ωB97M-V//ωB97X-D3(BJ) gives Ta(CH₃)₃Cl₂ + CH₃SH → Ta(CH₃S)(CH₃)₂Cl₂ + CH₄ (gas-phase protonolysis) (remark: this method missed its lab check on activation energies) an enthalpic barrier at 298 K from infinitely separated reactants along the singlet reaction path of 60.0 kJ mol⁻¹.

ωB97M-V//ωB97X-D3(BJ) gives W(OH)₂Cl₄ + H₂O → W(OH)₃Cl₃ + HCl (gas-phase protonolysis) (remark: this method missed its lab check on activation energies) an enthalpic barrier at 298 K from infinitely separated reactants along the singlet reaction path of 60.8 kJ mol⁻¹.

PBE0-D3(BJ)//ωB97X-D3(BJ) gives the gas-phase ligand exchange TaH2(CH3)Cl2 + SiH4 → TaH3Cl2 + SiH3CH3 (remark: not checked against measurements) an enthalpic barrier at 298 K from infinitely separated reactants along the singlet reaction path of 73.0 kJ mol⁻¹.

ωB97M-V//ωB97X-D3(BJ) gives the metathesis reaction RuF₅ + SiCl₄ → RuClF₄ + SiCl₃F in the gas phase (remark: not checked against measurements) a ΔH‡ for the quartet channel at T = 298 K referenced to the isolated reactants of -34.5 kJ mol⁻¹.

ωB97M-V//ωB97X-D3(BJ) gives the gas-phase oxidative addition Pt(CH3)2(cod) + Cl2 → Pt(CH3)2(cod)Cl2 (cod: 1,5-cyclooctadiene) (remark: this method missed its lab check on activation energies) an enthalpic barrier at 298 K from infinitely separated reactants along the singlet reaction path of 103.2 kJ mol⁻¹.

CCSD(T)//ωB97X-D3(BJ) gives BBr(OH)₂ + H₂O → B(OH)₃ + HBr (gas-phase protonolysis) (remark: the same calculation in ωB97M-V missed its lab check on activation energies; its basis overbinds saddles with such heavy atoms, so the barrier is probably too low) an enthalpic barrier at 298 K from infinitely separated reactants along the singlet reaction path of 37.3 kJ mol⁻¹.

PBE0-D3(BJ)//ωB97X-D3(BJ) gives the gas-phase protolysis Ni(CH2CHCH2)Cp + PH3 → Ni(PH2)Cp + CH3CHCH2 (remark: the same calculation in ωB97M-V missed its lab check on activation energies) a ΔH‡ (298 K, triplet path, vs. separated reactants) of 85.2 kJ mol⁻¹.

PW6B95-D3(BJ)//ωB97X-D3(BJ) gives the gas-phase ligand exchange TaH3Cl2 + SiH4 → TaH4Cl + SiH3Cl (remark: not checked against measurements; the saddle lies below the separated products) an enthalpic barrier at 298 K from infinitely separated reactants along the singlet reaction path of 66.0 kJ mol⁻¹.